First-principles data

Formula & Space group & Case & Functional & Remark & Result \\
\hline
zincblende GaAs & - & potassium dopant on a gallium site, off-centre K configuration, q = -2, n_def = 1 × 10^20 cm^-3, phonon–electron scattering omitted & HSE06 (partly with r2SCAN force constants) + T-matrix and Boltzmann transport & the same calculation in r2SCAN missed its lab check on dopants that give free carriers; from a small supercell, whose images affect the defect strongly; rough, as an atom is too loosely held to be harmonic & mean inverse phonon lifetime at 0.5 THz from the defect mass difference alone 0.0020 ns⁻¹; mean inverse phonon lifetime at 1 THz from the defect mass difference alone 0.037 ns⁻¹; mean inverse phonon lifetime at 1.5 THz from the defect mass difference alone 0.25 ns⁻¹; mean inverse phonon lifetime at 2 THz from the defect mass difference alone 1.6 ns⁻¹; mean inverse phonon lifetime at 3 THz from the defect mass difference alone 11 ns⁻¹; mean inverse phonon lifetime at 4 THz from the defect mass difference alone 1.9 ns⁻¹ \\
3C-SiC & F-43m & Sc on Si's site, charge -1, no free-carrier scattering, 1e20 defects/cm³ & PBEsol (partly with r2SCAN force constants) + T-matrix and Boltzmann transport & the same calculation in r2SCAN missed its lab check on dopants that give free carriers; from a small supercell, whose images affect the defect strongly & mean inverse phonon lifetime at 2 THz from the defect mass difference alone 0.029 ns⁻¹; mean inverse phonon lifetime at 3 THz from the defect mass difference alone 0.17 ns⁻¹; mean inverse phonon lifetime at 4 THz from the defect mass difference alone 0.68 ns⁻¹; mean inverse phonon lifetime at 6 THz from the defect mass difference alone 7.1 ns⁻¹; mean inverse phonon lifetime at 8 THz from the defect mass difference alone 40 ns⁻¹; mean inverse phonon lifetime at 12 THz from the defect mass difference alone 24 ns⁻¹ \\
zincblende Ge₀.₅Si₀.₅ & - & hafnium dopant on a silicon site, ordered host, 1×10²⁰ defects per cm³ in charge state 0 & PBEsol (partly with r2SCAN force constants) + T-matrix and Boltzmann transport & the same calculation in r2SCAN missed its lab check; from a small supercell, whose images affect the defect strongly; the real, disordered material conducts heat much less well & mean inverse phonon lifetime at 0.5 THz from the defect mass difference alone 0.056 ns⁻¹; mean inverse phonon lifetime at 1 THz from the defect mass difference alone 1.3 ns⁻¹; mean inverse phonon lifetime at 1.5 THz from the defect mass difference alone 17 ns⁻¹; mean inverse phonon lifetime at 2 THz from the defect mass difference alone 170 ns⁻¹; mean inverse phonon lifetime at 3 THz from the defect mass difference alone 32 ns⁻¹; mean inverse phonon lifetime at 4 THz from the defect mass difference alone 33 ns⁻¹ \\
GaInZnO₄ & R3m, No. 160 & gold dopant on a zinc site, ordered cell, defect charge +1, defect density 1e20 cm⁻³, scattering by free carriers not included & PBEsol (partly with r2SCAN force constants) + T-matrix and Boltzmann transport & the same calculation in r2SCAN missed its lab check on dopants that give free carriers; the real, disordered material conducts heat much less well & mean inverse phonon lifetime at 0.5 THz from the defect mass difference alone 0.024 ns⁻¹; mean inverse phonon lifetime at 1 THz from the defect mass difference alone 0.53 ns⁻¹; mean inverse phonon lifetime at 1.5 THz from the defect mass difference alone 5.2 ns⁻¹; mean inverse phonon lifetime at 2 THz from the defect mass difference alone 89 ns⁻¹; mean inverse phonon lifetime at 3 THz from the defect mass difference alone 54 ns⁻¹; mean inverse phonon lifetime at 4 THz from the defect mass difference alone 35 ns⁻¹ \\